Computed values

When substitutional Te on the Si site at the (4,2) single Shockley stacking fault on the (0001) plane in SiC (space group P6₃mc, No. 186) (6H polytype, Zhdanov notation read towards the Si face, charge state 0) is calculated with DFT-r2SCAN, the Q_Bader(Te), site nearest the fault plane is 1.24 e, the nearest-neighbour distance of Te at the site closest to the fault plane is 2.086 Å, the Q_Bader(Te), far from the fault is 1.21 e, the Te nearest-neighbour distance far from the fault plane is 2.094 Å and the defect relaxation volume away from the fault, in the bulk-like region is 11.0 Å^3.